First-principles data

Mo2Ru3Ti (P4/mmm) by MS-PBEl → density of states N(E) averaged over approximately E_F ± 0.2 eV 0.826 states/eV per atom
ordered SnSe1.75S0.25 (R3m) by r²SCAN+rVV10 → formation energy from the elements -0.45 eV/atom
CsPZn (P6_3/mmc) by LAK → computed VBM–CBM gap 0.75 eV
AlAs3GaIn (Cc), same cell size and shape as InGaAlP3 by PBEsol (remark: without LO-TO splitting) → top zone-centre optical mode 410 cm-1